DFT results

SiClI2/CoSi(100) with mixed Co/Si termination by RPBE//rev-vdW-DF2 (remark: the same calculation in rev-vdW-DF2 missed its lab check) => E_f (vs. HCl(g), SiH4(g), HI(g), H2(g)) -3.18 eV
OSiO adsorbed on Ni-terminated δ-Ni2Si(100) (axes b < a < c) by optB88-vdW//rev-vdW-DF2 (remark: the same calculation in rev-vdW-DF2 missed its lab check) => reaction energy to form it from the gases H2O, SiH4 and H2 -1.88 eV
a-InGaZnO4 (cooled at 3 K/ps) with interstitial O, at a site where it rests at charge 0 as a peroxide ion, with O bonded to Ga at 1.98 Å, In at 2.39 Å, In at 2.48 Å, and O bonded to Zn at 2.09 Å, Zn at 2.12 Å, Ga at 2.13 Å, Fermi level at the conduction band minimum, against ½O2 by DD-PBE0 (remark: a learned potential made the glass; not checked against measurements, and a related check on crystals missed; a single hole may be bound too weakly; one site in one model) => ΔEf (charge -1) 0.20 eV
Cl_O in amorphous In-Ga-Zn-O (In:Ga:Zn = 1:3:6), O site originally coordinated by two Ga (1.82, 1.83 Å) and one Zn (1.98 Å), Fermi level at the CBM, referenced to ½Cl2 and ½O2 by r2SCAN meta-GGA (remark: a learned potential made the glass; not checked against measurements; one site in one model; the ion has left its site, so it's more like an interstitial near a neutral vacancy) => ΔEf (charge -1) 2.92 eV